First-principles data

Calculations on orthorhombic ordered Sn0.5Si0.5O2 in Cmmm (-1.5% biaxial strain parallel to (001), zero out-of-plane strain) with PET-MAD-S 1.6 (machine-learned potential) yield a lowest optical phonon frequency at Γ (imaginary shown as negative) of 134.7 cm⁻¹.
Calculations on monoclinic ordered SnSe1.25S0.75 in Cm (ε_biax = +1% in the (010) plane) with HSE06@PBE yield a calculated VBM–CBM gap of 1.0 eV.
Calculations on rhombohedral ordered MnNi2In0.5Ga0.5 in R-3m with PBEsol yield a density of electronic states g(E) within roughly 0.2 eV on either side of the Fermi level of 0.660 states/eV per atom, a spin polarization around the Fermi energy of -28.30 % and a highest spin moment of any atom of 3.361 Bohr magnetons.
With PBE, we obtain for monoclinic Fe9Sm3Ge9Si in Cm a volume per atom of 15 Å3/atom.
With PBE, we obtain for tetragonal WHfO5 in I4mm an E_f of -2.6 eV/atom.
With PBE0@PBE, we obtain for Pb6SSe2Te3 in C2/m a calculated minimum direct band gap of 1.634 eV.
Calculations on tetragonal TiCaO3 in P4mm (using the PbTiO3 cell parameters) with PBEsol (remark: doubtful: it relaxed to a cell whose proportions differ from the given one's by over 8%) yield a calculated minimum direct band gap of 2.846 eV. Experimentally, unstrained TiCaO3 (orthorhombic perovskite, Pnma) has a smallest direct gap of 3.5 eV (Gamma-Gamma, approximate).
With PBE, we obtain for orthorhombic AlGaNP in Pmm2 a volume per atom of 16 Å3/atom.
With PBEsol, we obtain for orthorhombic CuNi in Pmmn (+1.5% biaxial strain parallel to (001), zero out-of-plane strain) a mean NN distance of 2.467 Å, a min. Ni–1NN distance of 2.467 Å and a longest Ni bond length in the first coordination shell of 2.565 Å.
Calculations on Ba2TiZrO6 in P4/mmm with AM05 yield a hole effective mass (harmonic mean over directions) of 1.298 mₑ.
With PBEsol0, we obtain for Rb2MoO4 in C2/m (+0.75% uniaxial strain along [100]) a calculated minimum direct band gap of 6.795 eV.
Calculations on an ultrathin sheet of NbSSe with r2SCAN yield a density of electronic states g(E) within roughly 0.2 eV on either side of the Fermi level of 0.876 states/eV per atom.
Calculations on tetragonal PbScSe2I in I-4m2 with r2SCAN yield a volume per atom of 35 Å3/atom.
Calculations on orthorhombic Ga10Fe2HfSr in Pmmm with r2SCAN yield a calculated VBM–CBM gap of 0.0 eV.
With WC, we obtain for monoclinic WTa in P2/m a calculated VBM–CBM gap of 0.0 eV.
With SCAN, we obtain for orthorhombic SnInAg5Sb in Pmm2 (ε_biax = +3% in the (001) plane) a density of electronic states g(E) within roughly 0.2 eV on either side of the Fermi level of 0.254 states/eV per atom.